At the HSE06 on r²SCAN+rVV10 geometries level, a bilayer of SnSSe (Se-Sn-S from the bottom) on SnSSe (S-Sn-Se from the bottom) in AbC AbC stacking (sites labeled bottom to top, uppercase for anions and lowercase for cations) (remark: not checked against measurements) shows a calculated band gap of 1.63 eV.

According to LAK with a full core hole on r²SCAN geometries, an O atom (neighbours Zn at 1.86 Å (which has 3 O), Zn at 1.90 Å (4 O), Zn at 1.94 Å (4 O); 3.28 Å from the defect) at an O vacancy (charge 0; the missing O was bonded to 1 In and 3 Zn; nearest metals In at 1.3 Å, Zn at 1.7 Å, Zn at 2.4 Å, Zn at 2.6 Å and Zn at 3.5 Å) in In-Zn-O in the amorphous phase (In:Zn at. ratio 1:2) (1 eV line broadening, absolute energy scale set by the measured peak of ZnO) (remark: not checked against measurements; a learned potential made the glass) has a peak cross-section of the O K-edge absorption (1st of 3 peaks) of 1.03 Mb, a peak cross-section of the O K-edge absorption (2nd of 3 peaks) of 0.41 Mb and a peak cross-section of the O K-edge absorption (3rd of 3 peaks) of 0.38 Mb.

According to harmonic transition-state theory on r²SCAN+rVV10//rev-vdW-DF2, the reaction HCOOH* → COOH* + H* on Mo(321) precovered with 7.2 Cl per nm² (1.11 nm² cell) (remark: the same calculation in rev-vdW-DF2 missed its lab check on clean surfaces' barriers; the barrier may be too high, as the path starts above the reactants' lowest state) has a log10 of the backward rate constant in s⁻¹ (300 °C, per site at unit coverages) of 1.5.

At the r²SCAN ΔSCF on r²SCAN+rVV10 geometries level, an O atom (bonded to C, and to Zn of the surface; O-C 1.17 Å, O-surface Zn 2.27 Å) of intact adsorbed Mo(CO)6 on (0001)-oriented wurtzite-phase ZnO, surface-hydroxylated to 5.6 bridging OH groups/nm² (coverage = 0.92/nm2) (remark: its lab check passed, but had no case like this; the slab has an unscreened polarization field; a bond of the surface opens) shows a final-state (screening) part of the O 1s shift (relative to the substrate's own line) of 0.43 eV.

According to r²SCAN-D4//ωB97X-D3(BJ), the gas-phase dissociative electron attachment e⁻ + Ru(NH2)(hfac)(CO)2 → Ru(NH2)(CO)2⁻ + hfac (hfac: hexafluoroacetylacetonato) (remark: not checked against measurements) has a thermochemical threshold energy at 0 K of 1.69 eV.

At the r2SCAN level, an O atom (neighbours Zn at 1.94 Å (which has 4 O), Zn at 2.05 Å (4 O), In at 2.07 Å (5 O), Zn at 2.13 Å (4 O); 1.94 Å from the defect) at an O vacancy (charge +2; the missing O was bonded to 1 In, 1 Ga and 1 Zn; nearest metals Zn at 1.9 Å, In at 2.2 Å, Zn at 2.5 Å, Ga at 3.1 Å and Zn at 3.4 Å) in amorphous InGaZnO₄ generated with a cooling rate of 270 K/ps (remark: such values missed their lab check; a learned potential made the glass; includes a lasting rearrangement of the glass; the sign means little, as η is near 1) shows a quadrupole coupling C_Q of ¹⁷O of 3.12 MHz and a field-gradient asymmetry η of 0.93.

At the r2SCAN level, SiO2 (space group P41212) (α-cristobalite structure, in tension along [110], other stresses relaxed) (remark: on a k-mesh that may miss the band edges; past the first instability in r2SCAN) shows a calculated band gap (at 14.7% tensile strain) of 5.71 eV.

At the ωB97M-V/SMD//B3LYP-D4 level, acid hydrolysis of the Si–O bond in the SiO₂ cluster model Si(OH)₂F-OSi(OH)₃ by aqueous H₃O⁺ (1 additional explicit water molecule(s), etchant 1 mol/L, associative pathway) (remark: this method missed its lab check; with so few waters the separated reactants lie too high, so the etchant seems too reactive) shows a Gibbs energy of the third intermediate relative to the separated reactants (adduct, 25 °C) of 86.5 kJ/mol and a Gibbs energy of the product complex relative to the separated reactants (25 °C) of 51.1 kJ/mol.

According to RPBE, near-interface Si dangling bond (back bonds: 2 Si, 1 O) in HfSiO₄ on Si(001) (0.6 Å into the Si from interface 2, the lower (001) face of Si against HfSiO4, total charge 0, reaction: Si• + HCl → Si-Cl + H) (remark: one path at one site in one model; the released atom ends up bonded, not free; an end point may not be fully relaxed; the path dips below its end; not checked against measurements) has an energy of the final state relative to the neutral dangling bond alone and HCl in the gas of 1.17 eV.

At the PBE0-D3(BJ)//ωB97X-D3(BJ) level, the gas-phase dissociative electron attachment e⁻ + PdCpH → PdH + Cp⁻ (remark: not checked against measurements) shows a thermochemical threshold energy at 0 K of 0.21 eV.

According to r2SCAN, an Al-on-N antisite defect in wurtzite AlN (space group #186) (M_tot = 2 μ_B at q = +2, M_tot = 3 μ_B at q = +1) (remark: such energies were too low in their lab check) has a vertical emission energy if radiative (electron capture at charge +2) of 1.44 eV, a vertical photoionization energy (electron release from charge +1) of 3.73 eV, a vertical emission energy if radiative (hole capture at charge +1) of 1.18 eV and a vertical photoionization energy (hole release from charge +2) of 3.46 eV.

At the ωB97M-V/SMD//B3LYP-D4 level, NH₂O⁻-induced rupture of the Si–C bond of SiF₃-CH₂SiH₃ (a molecular model of SiC or SiCO) in aqueous media (associative pathway, 3 additional explicit waters, etchant concentration 1 mol/L) (remark: this method missed its lab check) shows a gas-phase electronic part of the Gibbs energy barrier at 25 °C of 179.3 kJ/mol, a continuum solvation part of the Gibbs energy barrier at 25 °C of -57.6 kJ/mol, a zero-point part of the Gibbs energy barrier at 25 °C of -4.9 kJ/mol, a thermal enthalpy part of the Gibbs energy barrier at 25 °C of -5.5 kJ/mol and an entropic (-TΔS) part of the Gibbs energy barrier at 25 °C of 16.3 kJ/mol.

At the r2SCAN level, an O atom (bonded to 3 In and 1 Ga; 3.04 Å from the defect) at interstitial H (charge -1; as H on metal; nearest metals In at 1.8 Å, In at 2.0 Å, In at 3.0 Å, In at 3.4 Å and Ga at 3.5 Å) in amorphous In-Ga oxide (In:Ga = 2:1) (remark: such values missed their lab check; a learned potential made the glass; usually not the lowest form at this charge; includes a lasting rearrangement of the glass; the sign means little, as η is near 1) shows a quadrupole coupling C_Q of ¹⁷O of -1.47 MHz and a field-gradient asymmetry η of 0.97.

According to HISS, an O vacancy near the interface of amorphous HfO2 on amorphous SiO2 (model 2) (1.2 Å into the amorphous SiO2 from interface 1, total charge 0, reaction: Si-Si + HF → Si-F + H-Si) (remark: one path at one site in one model; an end point may not be fully relaxed; may include a change elsewhere in the stack; not checked against measurements) has an energy of the transition state relative to the neutral site alone and HF in the gas of 1.54 eV.

At the r²SCAN+rVV10//rev-vdW-DF2 level, the reaction Co(CO)3(NO)* → Co(CO)2(NO)* + CO* on Al/Co-terminated CoAl(110) precovered with 14.3 Al per nm² (0.91 nm² cell) (remark: the same calculation in rev-vdW-DF2 missed its lab check on clean surfaces' barriers; the surface itself rearranges; only an estimate, as no saddle converged; the slab's lower magnetic state isn't used) shows an energy of the transition state relative to the gas-phase reactant of -2.54 eV and an energy of the transition state less that on the clean surface, both relative to the gas of 0.58 eV.

According to r2SCAN, Au at an interstitial site in N₂OSi₂ (space group #36) (in the lowest-lying minimum on its diffusion path) (remark: not checked against measurements) has a relaxation volume (charge +1, Fermi level at the valence band top) of 1.6 Å³ and a relaxation volume (charge +1, Fermi level at the conduction band bottom) of 12.2 Å³.

At the r²SCAN + one-dimensional multiphonon theory with HSE06 coupling level, N at the C position adjacent to a Si vacancy defect in 4H-CSi (hk configuration, C(h) and Si(k) sites, total magnetic moment 2 μ_B for q = -1 and 1 μ_B for q = -2) (remark: from an extrapolated curve; such values missed their lab check badly, and real capture can be far faster) shows a direct multiphonon capture cross-section at 300 K (electron capture at charge -1) of 5.5e-20 cm².

According to PBEsol, F_i migration along the (011) twin boundary of C54-phase TiSi₂ (with a the shortest axis and c the longest) (remark: not checked against measurements) has a migration barrier (along [100]) of 1.36 eV and a migration barrier (along [01-1]) of 1.21 eV.

According to PBEsol ΔSCF on r²SCAN+rVV10 geometries, a Se atom (in HSe; bonded to H, and to 2 Hf of the surface) of reacted H2Se (split into HSe (on Hf) and H (on O)) on bare monoclinic HfO2(-111) (coverage 0.76 per nm²) (remark: its lab check passed, but had no case like this; its calibration, in a metal, may not carry over; other products may be lower) has a core-level Se 3d5/2 binding energy (from the vacuum level of the adsorbate-free surface, calibrated to one measured line) of 59.33 eV.

At the PBEsol on rescaled r²SCAN geometries level, C at an interstitial site in RuTi (space group #221) (ground-state configuration, C adjacent to 2 Ru and 4 Ti, for CH₄ reacting to give dissolved C and free H₂) (remark: not checked against measurements) shows a solution energy (without zero-point energy) of 2.75 eV and a solution energy (with zero-point energy from r2SCAN) of 2.22 eV.

At the HSE06 level, an As vacancy near the interface of pseudomorphic Al0.25Ga0.75As on GaAs(001) (0.7 Å into the GaAs from interface 1, at a site bonded to 4 Ga) (remark: one site in one model; a metastable level; the defect moves or rebonds away from this site; not converged with the cell's size; this method missed its lab check) shows a transition level above valence band of Al0.25Ga0.75As (-2/-3) of 0.87 eV and a transition level below conduction band of Al0.25Ga0.75As (-2/-3) of 0.71 eV.

At the r2SCAN level, Hf at the Y position adjacent to Si at the Y position in bixbyite O₃Y₂ (charge -2, C1 symmetry, atom: the defect's Si, with 2 O and 1 Y as neighbours) shows a single-atom (Einstein) wavenumber (stiffest axis, with all other atoms held) of 421 cm-1, a single-atom (Einstein) wavenumber (middle axis, with all other atoms held) of 370 cm-1 and a single-atom (Einstein) wavenumber (softest axis, with all other atoms held) of 222 cm-1.

According to PBE0-D3(BJ)/SMD//B3LYP-D4, the aqueous cleavage of the Si-O bond of Si-OH at a bridgehead of the cage Si(OSiH2O)3SiH (a cluster model of SiO2) by water (associative pathway in pure water, 3 extra explicit H2O) (remark: this method missed its lab check; the change with temperature is unreliable) has a log10 of the Eyring rate per bond in s⁻¹ (80 °C, in pure water) of -0.9 and a log10 of the Eyring rate per bond in s⁻¹ (160 °C, in pure water) of -0.2.

According to harmonic transition-state theory on rev-vdW-DF2, the reaction O3* → O2* + O* on Rh(211) precovered with 1.7 (Cp) per nm² (1.78 nm² cell) (remark: this method missed its lab check on clean surfaces' barriers; the search may have missed a lower arrangement of the layer; no saddle was found on the path) has a log10 of the reaction probability per collision from the gas (300 °C, if the layer doesn't block it) of 0.0.

According to PBEsol ΔSCF on r²SCAN+rVV10 geometries, a C atom (in C5H14NSi; bonded to 2 H and N, and to 3 Ti of the surface) of reacted SiMe3(NMe2) (split into C5H14NSi (on Ti) and H (on Ti)) on pristine titanium (0001) substrate (coverage = 0.84/nm2) (remark: its lab check passed, but had no case like this; other products may be lower) has a core-level C 1s binding energy (from the Fermi level, calibrated to one measured line) of 285.16 eV.

At the level of a mean-field microkinetic model on r²SCAN+rVV10//rev-vdW-DF2 (worse than guessing on published processes), the thermal ALD recipe for Ru on Ru(101̄1) (Ru(acac)3 dose, purge, N₂H₄ dose, purge) (doses: 10 Pa for 2 s then 100 Pa for 10 s, with 5 s purges, acac: acetylacetonate) (remark: this model missed its lab check; the precursor already loosens a ligand as it lands; the model has no sink for the precursor's carbon, so any that stays limits growth; no growth of Ru, with solid C favoured; that may be false, as this functional puts deposition too far uphill) shows a net Ru growth per cycle (100 °C) of 0.00 atoms/nm² and a net Ru growth per cycle (200 °C) of 0.00 atoms/nm².

According to HSE06 ΔSCF on r²SCAN geometries, an In atom (with a share of the trapped electrons; neighbours O at 2.11, 2.11, 2.21, 2.45 and 2.50 Å; nearest metal Ga at 3.05 Å; 3.49 Å from the defect) at interstitial H (charge -1; as a hydroxyl; nearest metals Ga at 2.5 Å, In at 2.7 Å, In at 2.9 Å, In at 2.9 Å and In at 3.0 Å) in amorphous mixed oxide of indium, gallium and zinc in the atomic proportions 3:2:1 (remark: not checked against measurements; a learned potential made the glass; it may ionize in a larger cell; metals trap two of the electrons, and in HSE06 such forms are almost never as stable as charge +1; includes a lasting rearrangement of the glass; without the cell's charged background, about 0.2 eV higher per unit of positive charge) has a core-level In 3d binding-energy shift (relative to its element's mean in the defect-free film) of -0.60 eV.

According to HSE06, Si on Hf's site next to Si on Hf's site in HfZrO4 (space group Pc) (polar orthorhombic phase, Hf and Zr in alternate (001) planes, charge -1, spin 1/2, about C1 symmetry, nucleus: Zr with 8 O at 2.15 to 2.62 Å, with the most spin) (remark: not checked against measurements; this charge is never the stable one) has a quadrupole coupling eQVzz/h of ⁹¹Zr of 50.7 MHz and a field-gradient asymmetry η of 0.62.

According to r²SCAN+rVV10, the reaction B-O + H2S → B-SH + H-O of one molecule with one B-O bond in borophosphosilicate glass (Si₂₈B₆P₄O₇₅, B:P:Si = 3:2:14) (at one 1.36 Å bond picked for a low product, with the attacked B bonded to 3 O, and the leaving O to 1 B and 1 Si at an angle of 149° to the bond, at the transition state) (remark: the glass is a bond-switching model) has an imaginary wavenumber with the rest of the glass held still of 1080 cm-1, a distance from the attacked B to the leaving O of 1.57 Å, a distance from the attacked B to the molecule's S of 2.08 Å, a distance from the molecule's S to the transferred H of 1.62 Å and a distance from the leaving O to the transferred H of 1.25 Å.

According to harmonic transition-state theory on optB88-vdW//rev-vdW-DF2, the reaction ScCp3* → Sc(cyclo[CCHCHCHCH])Cp2* + H* on Al/Sc-terminated Al3Sc(111) precovered with 3.4 C2H5 per nm² (lateral cell area: 2.03 nm²) (remark: the same calculation in rev-vdW-DF2 missed its lab check on clean surfaces' barriers; the surface itself rearranges; the layer rearranges into a higher form than its reference, and a lower one may exist; any barrier to entering the layer is left out; may be too fast, as any rise to the separated fragments isn't counted) has a log10 of the reaction probability per collision from the gas (300 °C, if the layer doesn't block it) of -2.9.

According to CCSD(T)//ωB97X-D3(BJ), the gas-phase dissociative ionization e⁻ + HfCl2(NEtMe) → HfCl(NEtMe) + Cl⁺ + 2 e⁻ (remark: not checked against measurements; the spin-orbit correction may lower a closed shell slightly too much) has a thermochemical threshold energy at 0 K of 17.95 eV.

According to r²SCAN+rVV10//rev-vdW-DF2, N2H4 adsorbed on Ir(111) precovered with 1.9 (EtCp) per nm² (1.61 nm² cell) (remark: the same calculation in rev-vdW-DF2 missed its lab check on clean surfaces; the clean surface's cell may differ in width) has a change in adsorption energy from the clean surface (positive if weaker) of 0.50 eV.